Simulation summary

Q: What does PET-OMat-S+D3(BJ) (machine-learned potential) give for ordered In$_{0.5}$Ga$_{0.5}$S$_{0.25}$Se$_{0.75}$ (P3m1) (-0.5% equibiaxial strain in (0001))?
A: The energy relative to the unstrained structure is 0.383 meV atom⁻¹ and the average in-plane stress (σ$_{xx}$ + σ$_{yy}$)/2 (tensile > 0) is -0.482 GPa.

Q: What does DFT (PBEsol) give for zinc-blende HfC (F-43m) (+3% uniaxial strain along [001])?
A: The volumetric mass density is 10.01 g cm⁻³, the average nearest-neighbor distance ⟨d$_{NN}$⟩ is 2.174 angstrom, the shortest C nearest-neighbour distance is 2.174 angstrom, the longest C–X distance (X = first-shell neighbor) is 2.174 angstrom and the avg. transverse strain ε$_T$ is -1.372 %.
Experimentally, unstrained HfC (Fm-3m) has a density of 12.7 g/cm³ (ceramic, 298 K).

Task: estimate the GW (G0W0@PBE) result for ordered GeS$_{0.2}$Te$_{0.8}$ (Cm) ((001) in-plane biaxial strain of +2.4%, no out-of-plane cell relaxation).
Answer: theoretical E$_g$ (direct) 0.967 eV

Q: What does PBE+U give for GdFe2Ga2Al8 (Cmcm)?
A: The magnetization M is 0.54 Bohr magnetons per atom.

Task: estimate the WC result for Cu$_2$InO$_4$Sc (C2/m).
Answer: theoretical E$_g$ (direct) 1.249 eV

Q: What does DFT (PBEsol) give for Mg$_4$N$_4$Re (P$\bar{4}$3m) (+1.5% equibiaxial strain in (001))?
A: The density of states N(E) averaged over approximately E$_F$ ± 0.2 eV is 0.538 states/eV per atom, the spin polarization near E$_F$ is 41.02 %, the largest local spin magnetic moment μ$_{spin}$ is 1.140 Bohr magnetons, the energy relative to the unstrained structure is 4.312 meV atom⁻¹ and the average in-plane stress (σ$_{xx}$ + σ$_{yy}$)/2 (tensile > 0) is 3.735 GPa.

Task: estimate the r2SCAN meta-GGA result for Hf$_2$LaO$_7$Sc (Immm) (67% unlike-species pairs, C2 ordering) (remark: doubtful: the cells may differ in a second way, such as a distortion that only some of them made, so their differences needn't come from the stated change).
Answer: m$_e$* 5.77 m0

Task: estimate the DFT-LDA result for NbS$_4$Se$_4$V$_3$ (P3m1).
Answer: magnetization M 0.16 Bohr magnetons per atom

Task: estimate the SevenNet-l3i5 (machine-learned potential) result for HgMnSi (F$\bar{4}$3m) (remark: not the ground state; without LO-TO splitting).
Answer: top zone-centre optical mode 171 cm⁻¹

Q: What does DFT (PBEsol) give for Co$_6$CrFeSi$_8$ (R3) (remark: doubtful)?
A: The density of states N(E) averaged over approximately E$_F$ ± 0.4 eV is 0.714 states/eV per atom and the spin polarization near E$_F$ is -17.83 %.

Q: What does PET-OMat-S (machine-learned potential) give for Ca$_2$O$_6$SnV (P4/mmm) (remark: without LO-TO splitting)?
A: The top zone-centre optical mode is 800 cm⁻¹.

Q: What does GW (G0W0@PBE) give for Mg3ZnO4 (R-3m)?
A: The theoretical bandgap is 5.84 eV.

Q: What does r2SCAN meta-GGA give for CoAl2CrO6 (R3)?
A: The magnetization M is 0.30 Bohr magnetons per atom.

Q: What does PBE+D3(BJ) give for SSeTa (P$\bar{6}$m2) (P = 1 GPa)?
A: The density of states N(E) averaged over approximately E$_F$ ± 0.2 eV is 0.791 states/eV per atom.

Task: estimate the DFT (PBEsol) result for ordered Ga$_{0.25}$Al$_{0.75}$N (P3m1) (-1.5% equibiaxial strain in (0001)).
Answer: harmonic mean of the directional hole effective masses 0.679 m0, energy relative to the unstrained structure 7.142 meV atom⁻¹ and average in-plane stress (σ$_{xx}$ + σ$_{yy}$)/2 (tensile > 0) -7.161 GPa

Q: What does DFT (PBEsol) give for AlGa2SbAs2 (P3m1)?
A: The bulk modulus B is 63 GPa.